Calculated properties

gaseous Zn2(C6H14NO)2(Et)2 in the saturated vapor over solid Zn2(C6H14NO)2(Et)2 (C6H14NO has SMILES CC([O-])CCN(C)C), crystalline molecular solid, P-1 symmetry, primitive-cell Z = 2 by r2SCAN-D4//rev-vdW-DF2 (remark: the same calculation in rev-vdW-DF2 missed its lab check on differences between like compounds; melting and decomposition are ignored; this method overstates metal-organics' vapor pressures, on average over tenfold; the volume may be wrong, to judge by measurements) => mole fraction at the temperature giving a vapor pressure of 1 Torr 1
gaseous Cu2(C9H19N2O)2 in the saturated vapor over solid Cu2(C9H19N2O)2 (C9H19N2O has SMILES CCOC(=NC(C)C)[N-]C(C)C), crystalline molecular solid, P21/c symmetry, primitive-cell Z = 2 by PBE0-D4//rev-vdW-DF2 (remark: the same calculation in rev-vdW-DF2 missed its lab check on differences between like compounds; melting and decomposition are ignored; this method overstates metal-organics' vapor pressures, on average over tenfold; a very soft mode may overstate the entropy and pressure) => mole fraction at the temperature giving a vapor pressure of 1 Torr 1
gaseous ZnC11H27N3O in the saturated vapor over solid Zn2(C10H24N3O)2(Me)2 (C10H24N3O has SMILES CN(C)CC([O-])(CN(C)C)CN(C)C), molecular crystal, space group P21/c, 2 formula units per primitive cell by r2SCAN+rVV10//rev-vdW-DF2 (remark: the same calculation in rev-vdW-DF2 missed its lab check on differences between like compounds; melting and decomposition are ignored) => mole fraction at the temperature giving a vapor pressure of 1 Torr 0.24
gaseous CuC5F6HN2 in the saturated vapor over solid Cu3(C5HF6N2)3 (C5HF6N2 has SMILES FC(F)(F)c1cc(C(F)(F)F)[n-]n1), crystalline molecular solid, P-1 symmetry, primitive-cell Z = 2 by PBE0-D4//rev-vdW-DF2 (remark: the same calculation in rev-vdW-DF2 missed its lab check on differences between like compounds; melting and decomposition are ignored; this method overstates metal-organics' vapor pressures, on average over tenfold; a very soft mode may overstate the entropy and pressure) => mole fraction at the temperature giving a vapor pressure of 1 Torr 1.9e-21
gaseous ZnC9H21NO in the saturated vapor over solid Zn2(C7H16NO)2(Et)2 (C7H16NO has SMILES CN(C)CCC(C)(C)[O-]), crystalline molecular solid, P21/c symmetry, primitive-cell Z = 2 by rev-vdW-DF2 (remark: this method missed its lab check on differences between like compounds; melting and decomposition are ignored; this method overstates metal-organics' vapor pressures, on average over tenfold; this functional's sublimation energies depend on the pseudopotentials) => mole fraction at the temperature giving a vapor pressure of 1 Torr 0.0024
gaseous CdCl2 in the saturated vapor over solid CdCl2, layered structure, space group R-3m, 1 formula unit per primitive cell by PBE0-D4//rev-vdW-DF2 (remark: the same calculation in rev-vdW-DF2 missed its lab check on differences between like compounds; melting and decomposition are ignored) => mole fraction at the temperature giving a vapor pressure of 1 Torr 1
gaseous GaC4H13N2 in the saturated vapor over solid Ga2(C2H7N2)2(Me)4 (C2H7N2 has SMILES CN(C)[NH-]), molecular crystal, space group P-1, 1 formula unit per primitive cell by PBE0-D4//rev-vdW-DF2 (remark: the same calculation in rev-vdW-DF2 missed its lab check on differences between like compounds; melting and decomposition are ignored; this method overstates metal-organics' vapor pressures, on average over tenfold) => mole fraction at the temperature giving a vapor pressure of 1 Torr 8.9e-08
gaseous Zn2Cl4 in the saturated vapor over solid ZnCl2, framework structure, space group Pna21, 4 formula units per primitive cell by rev-vdW-DF2 (remark: this method missed its lab check on differences between like compounds; melting and decomposition are ignored; this functional's sublimation energies depend on the pseudopotentials) => mole fraction at the temperature giving a vapor pressure of 1 Torr 0.0029
gaseous Ga2(OtBu)6 in the saturated vapor over solid Ga2(OtBu)6, molecular crystal, space group P-1, 1 formula unit per primitive cell, hypothetical packing copied from the In analogue, an ordered model of a disordered crystal by rev-vdW-DF2 (remark: this method missed its lab check on differences between like compounds; melting and decomposition are ignored; this method overstates metal-organics' vapor pressures, on average over tenfold; this functional's sublimation energies depend on the pseudopotentials) => mole fraction at the temperature giving a vapor pressure of 1 Torr 1
gaseous In2(C7H10F6NO2)2(Me)4 in the saturated vapor over solid In2(C7H10F6NO2)2(Me)4 (C7H10F6NO2 has SMILES COCCNCC([O-])(C(F)(F)F)C(F)(F)F), crystalline molecular solid, P21/c symmetry, primitive-cell Z = 2 by rev-vdW-DF2 (remark: this method missed its lab check on differences between like compounds; melting and decomposition are ignored; this method overstates metal-organics' vapor pressures, on average over tenfold; this functional's sublimation energies depend on the pseudopotentials) => mole fraction at the temperature giving a vapor pressure of 1 Torr 0.0023
gaseous GaC6H16NO in the saturated vapor over solid Ga2(dmae)2(Me)4, molecular crystal, space group Pna21, hypothetical packing copied from the In analogue by r2SCAN-D4//rev-vdW-DF2 (remark: the same calculation in rev-vdW-DF2 missed its lab check on differences between like compounds; melting and decomposition are ignored; this method overstates metal-organics' vapor pressures, on average over tenfold) => mole fraction at the temperature giving a vapor pressure of 1 Torr 0.043
gaseous AlC6Cl2H11O in the saturated vapor over solid Al2(C6H11O)2Cl4 (C6H11O has SMILES [O-]C1CCCCC1), molecular crystal, space group P-1, 1 formula unit per primitive cell by r2SCAN+rVV10//rev-vdW-DF2 (remark: the same calculation in rev-vdW-DF2 missed its lab check on differences between like compounds; melting and decomposition are ignored) => mole fraction at the temperature giving a vapor pressure of 1 Torr 8.8e-12
gaseous OsC8F6HN2O3 in the saturated vapor over solid Os2(C5HF6N2)2(CO)6 (C5HF6N2 has SMILES FC(F)(F)c1cc(C(F)(F)F)[n-]n1), crystalline molecular solid, P-421m symmetry, primitive-cell Z = 2 by PBE0-D4//rev-vdW-DF2 (remark: the same calculation in rev-vdW-DF2 missed its lab check on differences between like compounds; melting and decomposition are ignored; this method overstates metal-organics' vapor pressures, on average over tenfold) => mole fraction at the temperature giving a vapor pressure of 1 Torr 1.5e-26
gaseous Ta2(OiPr)8(OMe)2 in the saturated vapor over solid Ta2(OiPr)8(OMe)2, molecular solid crystallizing in P-1, primitive cell containing 1 formula unit by r2SCAN-D4//rev-vdW-DF2 (remark: the same calculation in rev-vdW-DF2 missed its lab check on differences between like compounds; melting and decomposition are ignored; this method overstates metal-organics' vapor pressures, on average over tenfold; a very soft mode may overstate the entropy and pressure) => mole fraction at the temperature giving a vapor pressure of 1 Torr 0.54
gaseous AlC6H16NO in the saturated vapor over solid Al2(C4H10NO)2(Me)4 (C4H10NO has SMILES CNCCC[O-]), molecular crystal, space group P21/c, 2 formula units per primitive cell by r2SCAN-D4//rev-vdW-DF2 (remark: the same calculation in rev-vdW-DF2 missed its lab check on differences between like compounds; melting and decomposition are ignored; this method overstates metal-organics' vapor pressures, on average over tenfold) => mole fraction at the temperature giving a vapor pressure of 1 Torr 0.41
gaseous Hf2(NMe2)8 in the saturated vapor over solid Hf2(NMe2)8, molecular crystal, space group C2/c, 2 formula units per primitive cell by r2SCAN+rVV10//rev-vdW-DF2 (remark: the same calculation in rev-vdW-DF2 missed its lab check on differences between like compounds; melting and decomposition are ignored; a very soft mode may overstate the entropy and pressure) => mole fraction at the temperature giving a vapor pressure of 1 Torr 2.3e-10